Computed values

cobalt monosilicide (space group No. 198), chemical (antisite) disorder, LRO parameter η = 0.90 (η = 1 perfectly ordered, η = 0 random), spins initialized parallel
functional: GGA-PBEsol
closest Co···Co contact: 2.33 Å
smallest separation between any cobalt atom and its nearest silicon neighbour: 2.17 Å
closest Si···Si contact: 2.34 Å

elemental ruthenium (space group No. 194), random substitution of ruthenium by cobalt, 3.1 defects per 100 lattice sites, initialized ferromagnetically
functional: GGA-PBEsol
closest Co···Co contact: 2.60 Å
smallest separation between any cobalt atom and its nearest ruthenium neighbour: 2.58 Å
closest Ru···Ru contact: 2.59 Å